First-principles data

ScTiCo4Ga6 in Amm2; DFT-PBEsol; compression modulus 136 GPa
YTiF6 in #225; SevenNet-0 (machine-learned potential); compression modulus 79 GPa
La4AuBr5 in #12; PET-OMat-S (machine-learned potential); compression modulus 18 GPa
KTlCu2Cl4 in I222; PET-OMat-S (machine-learned potential); compression modulus 11 GPa